Computed values

According to r2SCAN+rVV10, a freestanding Hf0.5Zr0.5O2 membrane with (001) faces and 6 cation layers, derived from the antipolar orthorhombic Pbca polymorph (indexed on a 10.0 × 5.2 × 5.1 Å cell, Hf and Zr in alternate planes, bare, doped with 1 Si for Hf per 53 Å² cell, dopants in the second cation layer) (remark: not checked against measurements) has a solution energy (taking up α-cristobalite and giving off monoclinic HfO2) of 0.751 eV per Si and a change on doping in the vacuum-level step (face near the dopants minus far face) of 0.99 eV.
According to PBEsol on r2SCAN+rVV10 geometries, a freestanding HfO2 membrane with (111) faces and 6 cation layers, derived from the polar oIII polymorph (Pca2_1) (P along c, 1×2 supercell, 2 × (OH⁻ on the P+ face, H⁺ on the P− face), 1 Si_Hf per 90 Å² cell, dopants in the central layers) (remark: not checked against measurements) has a solution energy (taking up α-cristobalite and giving off monoclinic HfO2) of 1.976 eV per Si.